Task: estimate the TASK on r2SCAN geometries result for InAs (F-43m) at a substitutional Zn doping level of 5.6×10²⁰ cm⁻³ (In-site dopant fraction x = 3.12%) (neutral dopants in a periodic supercell, lattice constants fixed at the undoped r2SCAN+rVV10 values, without SOC) (remark: the same calculation in HSE06 missed its lab check).
Answer: doping-induced increase in optical bandgap 0.363 eV, hole optical mass 0.465 m0 and ωp (unscreened) 1.28 eV